Interstitial hydrogen (H_i) in 3C-SiC (3C host, Td-symmetric defect in charge state -1) was studied in HSE06 at r2SCAN's lattice, where its interatomic distance d_H–Si from the defect H, averaged over 4 adjacent Si atoms equals 1.812 Å.